{"formula": "solid Ni(C14H23)2 (C14H23 has SMILES CC(C)c1cc(C(C)C)c(C(C)C)[cH-]1)", "case": "1 formula unit per primitive cell of the P-1 molecular crystal", "xc": "rev-vdW-DF2", "ρ [g cm⁻³]": 1.207, "Γ-point frequency of the lowest optical branch [cm-1]": 30}
{"formula": "low-density non-crystalline InGaZnO4 (mass density 4.75 g/cm³)", "case": "Ga atom (bonded to 4 O; 3.96 Å from the defect) at an O vacancy holding two H (charge +2; as one H on metal and a hydroxyl; the missing O was bonded to 2 In and 1 Zn; nearest metals In at 2.0 Å, Zn at 2.5 Å, Zn at 2.8 Å, Zn at 3.7 Å and Ga at 4.0 Å)", "xc": "LAK on r²SCAN geometries", "remark": "such values missed their lab check; a learned potential made the glass; includes a lasting rearrangement of the glass; the sign means little, as η is near 1", "nuclear quadrupole coupling constant C_Q of ⁷¹Ga [MHz]": 21.8}
{"formula": "bare W(110)", "case": "reaction HfCp(NMe2)3 → C11H22HfN3* + H* (by C-H scission; HfCp(NMe2)3 = (cyclopentadienyl)tris(dimethylamido)hafnium) at a full inhibitor layer of N,N-dimethylaniline (bound by PhNMe2 → C8H10N* + ½ H2; 2.0 per nm²), 1.48 nm² cell", "xc": "r²SCAN+rVV10", "Bader net atomic charge of the reacting W at the saddle point [e]": 0.14, "Bader net atomic charge of the reacting C at the saddle point [e]": 0.44, "Bader net atomic charge of the reacting H at the saddle point [e]": -0.29}
{"formula": "cluster of 4 Al atoms on the bare TiN(100) surface", "case": "lowest-energy structure found, unreacted with the surface", "xc": "RPBE", "remark": "the same calculation in r2SCAN+rVV10 missed its lab check", "cluster binding energy per atom vs. separated adatoms on the surface (positive = bound) [eV]": 0.60, "single-atom removal energy, referenced to an isolated adatom on the surface [eV]": 1.06, "energy per atom relative to the bulk metal [eV]": 0.46, "per-atom atomisation energy of the adsorbed cluster into gas-phase atoms, leaving the clean slab [eV]": 2.70, "fragmentation energy, N → 2 + 2 atoms, both fragments adsorbed [eV]": 0.83}
{"formula": "theta-TaN", "sg": "P-6m2", "xc": "r²SCAN+SOC + Boltzmann transport", "remark": "the same calculation in r2SCAN missed its lab check", "a-axis electron mean free path at 295 K, ρλ/ρ_ph [nm]": 157, "electron mean free path λ along c at 295 K, from the ρλ product and the phonon-limited resistivity [nm]": 218, "λ_e along a (current-weighted, T = 295 K) [nm]": 316, "current-weighted electron MFP along c at 295 K [nm]": 345}
{"formula": "freestanding (011)-oriented ZrO2 thin film 8 cation layers thick, cut from the ferroelectric orthorhombic Pca2_1 phase", "case": "polar axis [001], F-substituted surfaces, 3 O per 38 Å² on each face exchanged for 2 F apiece", "xc": "r²SCAN+rVV10", "remark": "the same calculation in HSE06 missed its lab check; the k-mesh can miss a band edge", "bulk-referenced ionization potential of the positively polarized surface [eV]": 8.17, "ionisation energy from the bulk band edge (polarisation's negative face) [eV]": 9.90}
{"formula": "near-interface V_O in a HfO2/SiO2/Si(110) heterostructure", "case": "4.8 Å into the amorphous HfO2 from interface 2, the first interface of SiO2 with HfO2, at a site bonded to 3 Hf, Fermi level at the VBM of Si, against O2 molecules", "xc": "r2SCAN meta-GGA", "remark": "one site in one model; not checked against measurements", "formation energy for a defect charge of +1 [eV]": 5.75, "formation energy for a defect charge of 0 [eV]": 6.81}
{"formula": "gaseous Zr(C7H7)(C5H5) (C7H7 has SMILES C1=CC=C[CH-]C=C1)", "case": "from the crystal with space group Pnma, 4 formula units per primitive cell", "xc": "r²SCAN on an unrelaxed geometry taken from a crystal", "energy of the S = 1 state relative to the S = 0 state [kJ/mol]": 185}
{"formula": "the reaction Co(Cp)* → Co(cyclo[CCHCHCHCH])* + H* on Co/Si-terminated CoSi(100) precovered with 13.7 Si per nm²", "case": "1.17 nm² cell", "xc": "rev-vdW-DF2", "remark": "this method missed its lab check on clean surfaces' barriers; the surface itself rearranges; the layer rearranges into a higher form than its reference, and a lower one may exist", "activation barrier relative to the adsorbed reactant [eV]": 1.83}
{"formula": "bare Ru(0001) slab", "case": "reaction RuCpEt(CO)2 → Ru(C5H5)Et(CO)* + CO* (RuCpEt(CO)2 = dicarbonyl(cyclopentadienyl)(ethyl)ruthenium) at a full inhibitor layer of acetylacetone (enol) (bound by Hacac → C5H7O2* + ½ H2; 2.5 per nm²), A = 1.57 nm², P = 10 Pa", "xc": "transition-state theory on rev-vdW-DF2//r²SCAN+rVV10", "remark": "not checked against measurements; from a constrained structure, not a true saddle; the inhibitors move aside, over an unknown barrier; with estimated vibrations", "log10 k_fwd (k_fwd in s⁻¹, adsorbed reactant) at 250 °C": -4.2}
{"formula": "monoclinic (P21/c) ZrO2 with La on 6.25% of the cation sites and Ta on 6.25% of the cation sites", "case": "clamped to the polar phase's (001) plane at +2% biaxial strain, in its own lowest orientation, one quasi-random Zr28La2Ta2O64 cell", "xc": "r²SCAN+rVV10", "mean net Bader charge of La [e]": 2.15, "mean net Bader charge of Zr [e]": 2.68, "mean net Bader charge of Ta [e]": 3.03, "mean net Bader charge of O [e]": -1.34}
{"formula": "one S-for-Si substitution 2.5 Å deep in tetragonal MoSi2(112) with Si termination", "xc": "RPBE on rescaled rev-vdW-DF2 geometries", "remark": "the same calculation in rev-vdW-DF2 missed its lab check on pure metals", "substitution energy of S for Si (S referenced to gas-phase H2S minus H2, Si to solid Si) [eV]": 1.39, "energy change on moving the impurity to this site from an equivalent site 4.4 Å below the surface [eV]": -0.05}